Computed values

Formula, Symmetry, Case, Functional, Remark, Result
TaNbB2, Amm2, "Cl_B (site 1 of 2), Cl doping level: 25%", r²SCAN, -, density of states within about 0.4 eV of the Fermi energy 0.386 states/eV per atom
SnSi7, P-43m, "In_Si (next to 4 Si), 1-in-28 replacement", GGA-PBEsol, doubtful, substitutional energy 0.8 eV
HgInAlTe4, I-4, -, HSE06@PBE, -, computed largest energy gap near the Fermi level 1.673 eV; computed energy gap between occupied and unoccupied states 1.673 eV
BP, -, "(110)-oriented film, around 10 angstroms thick, outermost phosphorus swapped out for antimony", GGA-PBEsol, -, density of states within about 0.2 eV of the Fermi energy 0.185 states/eV per atom
PtS2, P-3m1, "isolated sheet, 3-layer-thick film", DFT-LDA, -, computed E_g^dir 1.028 eV
ScGaAlInO6, R3, "neutral Al-on-In antisite, 40-atom cell, from the pure elements", PET-MAD-S 1.6 (machine-learned potential), -, E_form -3.1 eV
Ga2TeSe, Cm, "sheet, 1 layer", DFT-LDA, doubtful, conduction band minimum below the vacuum level 3.7 eV
ScHfFe4, F-43m, "neutral V_Fe, cell size N_atoms = 24", GGA-PBEsol, -, "avg. 1NN radial relaxation around the defect (+ outward, − inward) -0.006 Å; greatest distance moved by any host atom 0.041 Å"